First-principles data

Task: estimate the LAK on r2SCAN geometries result for an O atom (bonded to 3 In and 1 Zn at 2.04 to 2.16 Å) in a-InGaZnO4 at a low density of 5.24 g/cm³ (defect-free, quenched sample 4) (remark: such values missed their lab check; a learned potential made the glass).
Answer: ¹⁷O quadrupolar coupling constant C_Q -0.71 MHz

Q: What does LAK on r2SCAN geometries give for an O atom (bonded to 4 In; 3.74 Å from the defect) at interstitial H (charge -1; as H on metal; nearest metals In at 1.9 Å, In at 2.0 Å, Ga at 2.8 Å, In at 3.0 Å and In at 3.1 Å) in amorphous In-Ga-Zn-O (In:Ga:Zn = 4:1:1) (remark: such values missed their lab check; a learned potential made the glass; usually not the lowest form at this charge)?
A: The ¹⁷O quadrupolar coupling constant C_Q is -2.73 MHz.